DFT results

compound & case & method & remark & energy relative to AbC AbbA stacking [meV per unit cell] & vertical distance between the nearest atomic planes of adjacent layers [angstrom] & potential step ΔV (upper minus lower vacuum) [mV] \\
\hline
a bilayer of GaSe-type GaInS2 (S-Ga-In-S from the bottom) on ZrS2 with its upper layer shifted 7/12 of the cell's long diagonal from AbC CaaC stacking & sites lettered from the bottom, anions in capitals, strained to a common lattice, AbC AbbA is at 1/3 & r²SCAN+rVV10 & not checked against measurements & 17.72 & 3.179 & -389.3 \\